Q: What does DFT (LDA) give for ScTeH in P-6m2?
A: The elastic Debye temperature is 446.4 K.

Task: estimate the DFT-PBEsol result for cubic BaSnO3 in Pm-3m, no. 221.
Answer: shear modulus (Hill average) 96.43 GPa, Young's modulus (Hill average) 238.7 GPa, elastic constant C11 284.9 GPa, elastic constant C12 84.83 GPa, elastic constant C44 94.11 GPa and highest zone-centre vibration of the computed cell 743.4 cm⁻¹
Experiment gives it a shear modulus of 99.9 GPa (ceramic, 298 K, 95% dense) and a Young's modulus of 244 GPa (cubic, ceramic).

Task: estimate the CHGNet 0.3.0 (machine-learned potential) result for Pt2AuLi3 in P4/mmm (at 3 GPa).
Answer: lowest optical phonon at the zone centre (negative if imaginary) 36.87 cm⁻¹

Task: estimate the DFT-r2SCAN result for Ba2SrP2O6 in C2/m, no. 12.
Answer: volume 15.8 Å³/atom

Task: estimate the DFT-HSE06 result for Ti2AgAl3 in Cmmm, no. 65.
Answer: elastic Debye temperature 508.8 K

Q: What does DFT-HSE06 give for Mg4Cu4As3P in I4mm, no. 107?
A: The volume is 16.2 Å³/atom.

Q: What does DFT-HSE06 give for LiCaIrH6 in F-43m, no. 216?
A: The bulk modulus is 49 GPa.

Task: estimate the PET-OMat-S (machine-learned potential) result for o-HfO2 in Pca21, no. 29 (shear strain of +3.6% between the [100] and [010] directions).
Answer: energy relative to the unstrained cell 5.576 meV/atom and shear stress 4.411 GPa

Task: estimate the DFT-PBEsol result for Rh2Au3 in I4/mmm (remark: without LO-TO splitting).
Answer: top optical phonon 206 cm-1

Task: estimate the DFT-r2SCAN result for BaHfP2O8 in P-3m1 (-0.75% biaxial strain in the (0001) plane).
Answer: volume 14.9 Å³/atom

Q: What does HSEsol give for Ta2Nb4MoW5 in Cm, no. 8?
A: The density of states within about 0.4 eV of the Fermi level is 0.618 states/eV per atom and the energy of mixing from TaNb2Mo3 and TaNb2W3 in the P2/m structure is -0.511 meV/atom.

Task: estimate the mBEEF result for SnCGeSi5 in Pmm2, no. 25 (shear strain of +6.75% between the [001] and [010] directions).
Answer: density of states within about 0.2 eV of the Fermi level 0.062 states/eV per atom, energy relative to the unstrained cell 21.15 meV/atom and shear stress 5.179 GPa

Task: estimate the PBE0 result for Cu4Zn2Si2Se5S3 in P1, no. 1.
Answer: theoretical smallest direct gap 2.789 eV

Task: estimate the r2SCAN+D3(BJ) result for WReSe3Te in P3m1, no. 156.
Answer: density of states within about 0.4 eV of the Fermi level 0.376 states/eV per atom, spin polarisation near the Fermi level 29.46 % and largest spin moment on one atom 0.768 μB

Task: estimate the MS0 result for B2 RuHf in Pm-3m, no. 221.
Answer: theoretical band gap 0.00 eV

Q: What does DFT-HSE06 give for CaRhSi in P4/nmm, no. 129?
A: The bulk modulus is 54 GPa.